{"compound": "tetragonal Ga4InIrY", "space_group": "P4/mmm", "method": "HSE", "remark": "doubtful: it includes the strain energy of another functional's geometry", "formation enthalpy [eV atom⁻¹]": -0.6}
{"compound": "triclinic AlInCu2Se3S", "space_group": "P1", "method": "HISS", "calculated band-gap energy [eV]": 2.2}